Calculated properties

Calculations on the V_O decorated with 2 H near the interface between SiO2 and the (11-20) face of 4H-SiC (z = 0.6 Å into amorphous SiO2, with z = 0 at interface 1) with HSE06 (remark: one site in one model) yield a total spin magnetic moment (q = +2) of 0.00 μB.